First-principles data

| crystal | space group | case | functional | result |
|---|---|---|---|---|
| SrCa₂WN₄ | Pmn2₁ | - | M05-2X | computed largest spacing between adjacent energy levels near the Fermi level 6.128 eV; computed E_LUMO − E_HOMO 6.128 eV |
| tantalum disilicide | P3₁12 | Be at the Si position (Be_Si), 1 out of 18 | HSE06 | substitution energy E_sub 0.51 eV |